compound & symmetry & system & method & remark & result & observed \\
\hline
RuNiGe$_{2}$Si$_{2}$ & R$\bar{3}$m & - & DFT (r2SCAN) & - & N(E) within ~0.2 eV of E$_{F}$ 0.366 states/eV per atom & - \\
V$_{2}$Pt$_{3}$S$_{4}$Se$_{6}$ & P3m1 & +1.5% (0001) biaxial strain & rev-vdW-DF2 & - & atomic volume 19.9 A^3/atom & - \\
Hf$_{2}$VS$_{6}$ & R$\bar{3}$ & -3% (0001) biaxial strain & PBEsol+DMFT & - & largest lasting magnetic moment of any d shell in the paramagnetic regime 0.937 Bohr magnetons; maximum short-time (τ = 0) d-shell moment 1.899 Bohr magnetons; quasiparticle mass renormalisation 1.758 & - \\
PbGeS$_{3}$ & P$\bar{3}$1m & - & r²SCAN+rVV10 & - & heat of formation -0.40 eV atom⁻¹ & - \\
MgPb$_{3}$Se$_{2}$Te$_{2}$ & Cmmm & - & MACE-MPA-0 (machine-learned potential) & - & heat of formation -0.59 eV atom⁻¹ & - \\
Fr$_{3}$Cs$_{2}$AgSbP & R3m & - & hybrid DFT (HSE06) & - & calculated bandgap energy 1.07 eV & - \\
α-lead(IV) oxide & - & - & DFT (LDA) & doubtful: it includes the strain energy of another functional's geometry & heat of formation -1.16 eV atom⁻¹ & formation enthalpy -265.77 kJ/mol (α, orthorhombic, 298 K) \\
HfAgGe2 & P4/nmm & - & DFT (LDA) & - & calculated bandgap energy 0.00 eV & - \\
MnFeS2 & P-4m2 & - & rev-vdW-DF2 & doubtful & N(E) within ~0.2 eV of E$_{F}$ 0.665 states/eV per atom; Fermi-surface average of v$_{F}$ 1.557 10⁵ m/s; near-E$_{F}$ spin polarization -15.26 %; maximum local spin moment 2.553 Bohr magnetons; magnetocrystalline anisotropy energy (MAE, easy axis positive) -0.010 meV/atom; volumetric magnetocrystalline anisotropy K$_{mc}$ (positive for easy axis, negative for easy plane) -0.095 MJ/m³ & - \\
Zn$_{7}$MgSe$_{7}$Te & P3m1 & - & PET-OMAD-S (machine-learned potential) & - & lowest q = 0 optical phonon frequency ν$_{opt}$ (minus sign if imaginary) 21.08 cm-1 & - \\
PdNi$_{4}$Ag & F$\bar{4}$3m & - & PBEsol+DMFT & - & largest lasting magnetic moment of any d shell in the paramagnetic regime 0.529 Bohr magnetons; maximum short-time (τ = 0) d-shell moment 1.025 Bohr magnetons; quasiparticle mass renormalisation 3.501 & - \\
Au$_{2}$ZnSiSe$_{4}$ & Pmn2$_{1}$ & ε_[001] = -2%, uniaxial & DFT (PBEsol) & - & strain-induced change in total energy 1.595 meV/atom; uniaxial stress (+ tensile, − compressive) -1.086 GPa & - \\